Calculated properties

SevenNet-0 (machine-learned potential) gives Al<sub>2</sub>CuRh<sub>3</sub> (space group P4/mmm, #123) a mean atomic volume of 13.6 Å^3/atom.
MS0 predicts that Cu substituting for Au (CuAu) in Au<sub>2</sub>Mg<sub>2</sub>Y (space group I4/mmm, #139) (1 in 10) (remark: doubtful: it includes the strain energy of another functional's geometry) has a substitutional energy of 1.42 eV.
r2SCAN+rVV10 predicts that a (100)-oriented surface of B<sub>2</sub>Ru (space group Pmmn, #59) (5.7 Å film) has a density of states within about 0.2 eV of the Fermi energy of 0.333 states/eV per atom.
DFT-PBEsol predicts that CdPb<sub>3</sub>SeTe<sub>3</sub> (space group Amm2, #38) has a computed highest occupied to lowest unoccupied eigenvalue gap of 0.000 eV.
DFT-PBEsol predicts that Ag<sub>2</sub>La<sub>3</sub>SrZn<sub>2</sub> (space group Cm, #8) has a ΔH<sub>f</sub> of -0.21 eV/atom.
vdW-DF2 predicts that a (010)-oriented surface of Al<sub>5</sub>Co<sub>2</sub>Ni<sub>2</sub>Ru (space group Amm2, #38) (4.0 Å film) has a computed energy gap of 0.00 eV.
DFT-HSE06 gives a (100)-oriented surface of Ca<sub>2</sub>CrN<sub>3</sub> (space group P-1, #2) (4.7 Å film) a computed E<sub>g</sub>^dir of 1.934 eV.
DFT-r2SCAN gives BaRhO6I (space group P312) a mean atomic volume of 15.3 Å^3/atom.
MACE-MPA-0 (machine-learned potential) predicts that Co<sub>2</sub>Fe<sub>5</sub>Mn (space group Cmm2, #35) has a ΔH<sub>f</sub> of 0.03 eV/atom.
vdW-DF2 gives a neutral vacant Ti site (VTi) (next to 8 Ti) in Co<sub>3</sub>Ti<sub>4</sub> (space group R-3, #148) (28-atom cell, Ti-rich) (remark: doubtful: it includes the strain energy of another functional's geometry) a formation energy of -0.81 eV.
SCAN+rVV10 predicts that Pb substituting for Al (PbAl) (4-fold site) in Al<sub>4</sub>CaPt (space group P2<sub>1</sub>/m, #11) (1 in 16) (remark: doubtful: it includes the strain energy of another functional's geometry) has a substitutional energy of 1.56 eV.
PBEsol+DMFT predicts that a (001)-oriented surface of Br<sub>4</sub>Cl<sub>2</sub>RuTl<sub>2</sub> (space group C2/m, #12) (11.7 Å film) has a long-time d-shell moment in the paramagnet (maximum over sites) of 1.719 μB and an instantaneous d-shell moment (maximum over sites) of 2.118 μB.
r2SCAN+SOC gives a (110)-oriented surface of BiTe<sub>4</sub>Tl<sub>5</sub> (space group C2/m, #12) (8.8 Å film) (remark: doubtful: it includes the strain energy of another functional's geometry) an E<sub>surf</sub> of 0.21 J m⁻².
DFT-PBEsol predicts that a (100)-oriented surface of BaCu<sub>2</sub>P<sub>2</sub> (space group P4/nmm, #129) (4.2 Å film) has an E<sub>surf</sub> of 0.74 J m⁻².
rMS-RPBEl predicts that a (100)-oriented surface of Fe<sub>4</sub>Ge<sub>2</sub>Yb (space group P4<sub>2</sub>/mnm, #136) (10.6 Å film) has a work function of 4.21 eV.
r2SCAN+SOC predicts that Se substituting for P (SeP) in Ca<sub>5</sub>P<sub>2</sub>Sb (space group Fmmm, #69) (1 in 8) (remark: doubtful: it includes the strain energy of another functional's geometry) has a substitutional energy of -0.99 eV.
DFT-HSE06 predicts that the (110) surface of Li2BrI (space group I-42d) (10.7 Å film) has a computed E<sub>g</sub>^dir of 5.569 eV.
DFT-r2SCAN gives a neutral Ge vacancy (next to 2 Ge and 2 Si) in SiGe (space group Imm2) (32-atom cell) a mean radial displacement of the defect's first coordination shell (positive outward) of -0.195 Å and a maximum host-atom displacement Δr<sub>max</sub> of 0.269 Å.
PBEsol+D3(BJ) gives an ultrathin sheet of ISbZn (space group Cmcm, #63) (1 layer) an ionisation energy of 4.63 eV.
DFT-r2SCAN predicts that the (100) surface of CdHg2Zn2Te5 (space group C2) (15.0 Å film) has an ionisation energy of 5.55 eV.
DFT-r2SCAN predicts that I substituting for Se (ISe) (5-fold site) in BaSe<sub>3</sub> (space group Cmcm, #63) (1 in 24) has a substitutional energy of -0.48 eV.
DFT-r2SCAN gives a (110)-oriented surface of Al<sub>5</sub>Ni<sub>4</sub>Ru (space group P4/m, #83) (13.6 Å film) a work function of 4.05 eV.
DFT-PBEsol gives the (001) surface of SrCa2Ir (space group Cmcm) (18.4 Å film) a density of states within about 0.2 eV of the Fermi energy of 0.488 states/eV per atom.
SOGGA gives a neutral vacant Ta site (VTa) (site 2 of 2) in MoTa<sub>3</sub> (space group Immm, #71) (36-atom cell, Ta-rich) (remark: doubtful: it includes the strain energy of another functional's geometry) a formation energy of 3.95 eV.